Simulation summary

Nb<sub>3</sub>Au<sub>2</sub> (I4/mmm), Ga incorporated on the Au sublattice (Ga<sub>Au</sub>), substituted fraction x = 1/10
functional: N12-SX
density of states within about 0.4 eV of the Fermi level: 0.426 states/eV per atom

Ru5Co7 (P3m1), Mn substituting for Co (site 1 of 7), 4.76% Mn
functional: r²SCAN
density of states within about 0.4 eV of the Fermi level: 0.990 states/eV per atom
spin polarisation near the Fermi level: -26.30 %
net spin moment of the cell: 37.73 μB
largest spin moment on one atom: 3.499 μB

YZr2N3 (P-3m1)
functional: rev-vdW-DF2
density of states within about 0.4 eV of the Fermi level: 0.288 states/eV per atom

Ru<sub>2</sub>Ni<sub>3</sub>CuAl<sub>6</sub> (P4mm), neutral Ru-site vacancy (V<sub>Ru</sub>) (site 1 of 2), calculated in a cell of 48 atoms
functional: PBEsol
density of states within about 0.4 eV of the Fermi level: 0.401 states/eV per atom

TaNbSn (I4mm), neutral Ta vacancy, 27-atom cell
functional: r2SCAN+SOC
density of states within about 0.4 eV of the Fermi level: 0.536 states/eV per atom

gamma-Nb4N3 (I4/mmm), Cd substituting for Nb (5-fold site), 1 in 20
functional: rMS-RPBEl
density of states within about 0.4 eV of the Fermi level: 0.394 states/eV per atom

HfZr<sub>4</sub>MoN<sub>6</sub> (P3m1), Pb incorporated on the Zr sublattice (Pb<sub>Zr</sub>) (site 1 of 4), substituted fraction x = 1/16
functional: optB88-vdW
density of states within about 0.4 eV of the Fermi level: 0.386 states/eV per atom

CoZnO<sub>2</sub> (Pc), neutral Co antisite on the Zn site (Co<sub>Zn</sub>), calculated in a cell of 32 atoms
functional: r²SCAN
density of states within about 0.4 eV of the Fermi level: 0.230 states/eV per atom
spin polarisation near the Fermi level: -3.17 %
net spin moment of the cell: 3 μB
largest spin moment on one atom: 2.346 μB

Sc<sub>2</sub>TiGa<sub>9</sub> (P4/mmm), Si incorporated on the Ga sublattice (Si<sub>Ga</sub>) (site 4 of 4), substituted fraction x = 1/18
functional: vdW-DF2
density of states within about 0.4 eV of the Fermi level: 0.439 states/eV per atom

Zr<sub>4</sub>Ti<sub>3</sub>Mn<sub>5</sub>V<sub>4</sub> (I4mm)
functional: PBEsol
density of states within about 0.4 eV of the Fermi level: 1.271 states/eV per atom
spin polarisation near the Fermi level: -0.09 %
largest spin moment on one atom: 0.717 μB
energy of mixing from ZrTi2V and ZrMn2V in the P4/mmm structure: 55.43 meV/atom

pyrite copper disulfide, neutral Cu antisite on the S site (Cu<sub>S</sub>), calculated in a cell of 24 atoms
functional: r²SCAN
remark: doubtful: the average over energy may be far from the value at the Fermi level itself, and can even change the other way
density of states within about 0.4 eV of the Fermi level: 0.488 states/eV per atom

InAl<sub>2</sub>N<sub>2</sub>As (Cm), S incorporated on the N sublattice (S<sub>N</sub>) (site 1 of 4), substituted fraction x = 1/12
functional: PBEsol
density of states within about 0.4 eV of the Fermi level: 0.090 states/eV per atom